HSE06 on r2SCAN geometries run on InGaZnO4 in the R3m structure with 11.1% V occupancy of the Ga positions (dopant density 1.4×10²¹ cm⁻³), non-SOC calculation, crystal with distinct Ga and Zn layers, ordered array of charge-neutral dopants, local symmetry C_s, undoped lattice constants from r2SCAN (remark: not checked against measurements; another form is close in energy, and other methods may prefer it) finished: magnetic moment per dopant atom = 2 μ_B, spin magnetic moment at the V site = 1.84 μ_B, magnetization on the sites adjacent to V = 0.01 μ_B
LAK on r2SCAN geometries run on Nb_Zn-doped MgZnO2 (Pmc2_1, 3.12% of Zn sites, 6.6×10^20 cm^-3), ordered alloy, neutral dopants in a periodic supercell, undoped r2SCAN lattice parameters, without SOC (remark: not checked against measurements) finished: magnetic moment per dopant atom = 2.01 μ_B, spin magnetic moment at the Nb site = 1.50 μ_B, magnetization on the sites adjacent to Nb = 0.13 μ_B
HSE06 on r2SCAN geometries run on Zn2SnO4 (P4122), with 12.5% of Zn replaced by Ti (3.1 × 10^21 cm^-3), neutral dopants periodically arranged on sites with 6-fold oxygen coordination, undoped lattice constants from r2SCAN, SOC omitted (remark: not checked against measurements; unreliable, as the coarse k-mesh may polarize the carriers falsely) finished: magnetic moment per dopant atom = 1 μ_B, spin magnetic moment at the Ti site = 0.88 μ_B, magnetization on the sites adjacent to Ti = -0.02 μ_B
TASK on r2SCAN geometries run on Zn2SnO4 (P4122) with 6.25% of the Sn atoms replaced by W (7.7×10²⁰ cm⁻³), periodic dopants in the neutral charge state, lattice vectors of the r2SCAN-relaxed undoped host, spin-orbit effects omitted (remark: not checked against measurements; dopant states pin the Fermi level, so the carrier count is an estimate) finished: magnetic moment per dopant atom = 1.54 μ_B, spin magnetic moment at the W site = 1.26 μ_B, magnetization on the sites adjacent to W = -0.05 μ_B
DFT (r2SCAN) run on InGaZnO4 in the R3m structure with 11.1% V occupancy of the In positions (dopant density 1.4×10²¹ cm⁻³), Ga/Zn layer-ordered crystal, charge-neutral dopants repeated periodically, cell at the pristine-host r2SCAN lattice, dopant site symmetry m (Cs) (remark: not checked against measurements; another form is close in energy, and other methods may prefer it; the relaxation didn't fully converge) finished: magnetic moment per dopant atom = 2 μ_B, ⟨Δa/a⟩ expected on full cell relaxation = -0.282 %, relative change in lattice parameter c on relaxing the cell = -0.097 %, relative change in lattice parameter perpendicular to c at zero stress = -0.374 %, solute lattice expansion coefficient (linear strain per solute number density) = -2.07 Å³, calculated shift in band-gap energy when only the dopants' lattice strain is included = 0.028 eV
LAK on r2SCAN geometries run on α-Ga2O3 (R-3c) with Mo at 6.25% of the Ga positions and a dopant density of 2.6 × 10²¹ /cm³, periodic dopants in the neutral charge state, lattice vectors of the r2SCAN-relaxed undoped host, spin-orbit effects omitted (remark: not checked against measurements) finished: magnetic moment per dopant atom = 3 μ_B, spin magnetic moment at the Mo site = 2.51 μ_B, magnetization on the sites adjacent to Mo = 0.14 μ_B
r2SCAN on r2SCAN+rVV10 geometries run on HfS2:Ta (space group P-3m1) with Ta substituting 2.08% of Hf, [Ta_Hf] = 3.1×10²⁰ cm⁻³, periodically doped bulk layered solid, neutral dopants, cell held at the pristine r2SCAN+rVV10 size and shape, no spin-orbit interaction (remark: not checked against measurements; its carriers are neither clearly free nor bound) finished: magnetic moment per dopant atom = 0.82 μ_B, spin magnetic moment at the Ta site = 0.28 μ_B, magnetization on the sites adjacent to Ta = 0.01 μ_B
TASK on r2SCAN geometries run on bulk SiGe (F-43m) in which V substitutes for 6.25% of the Si (N_V = 1.5×10²¹ cm⁻³), ordered alloy, neutral dopants in a periodic supercell, undoped r2SCAN lattice parameters, without SOC (remark: not checked against measurements) finished: magnetic moment per dopant atom = 2.78 μ_B, spin magnetic moment at the V site = 2.52 μ_B, magnetization on the sites adjacent to V = -0.16 μ_B
LAK on r2SCAN geometries run on bulk GaP (F-43m) in which 3.12% of the gallium sites are occupied by germanium (impurity density 7.7×10²⁰ cm⁻³), periodic dopants in the neutral charge state, lattice vectors of the r2SCAN-relaxed undoped host, spin-orbit effects omitted (remark: not checked against measurements; its carriers are neither clearly free nor bound) finished: magnetic moment per dopant atom = 0.50 μ_B, spin magnetic moment at the Ge site = 0.10 μ_B, magnetization on the sites adjacent to Ge = 0.13 μ_B
TASK on r2SCAN geometries run on InGaZnO4 in the R3m structure with 11.1% Te occupancy of the Ga positions (dopant density 1.4×10²¹ cm⁻³), non-SOC calculation, crystal with distinct Ga and Zn layers, ordered array of charge-neutral dopants, local symmetry C_s, undoped lattice constants from r2SCAN (remark: not checked against measurements; another form is close in energy, and other methods may prefer it) finished: magnetic moment per dopant atom = 1 μ_B, spin magnetic moment at the Te site = 0.53 μ_B, magnetization on the sites adjacent to Te = 0.25 μ_B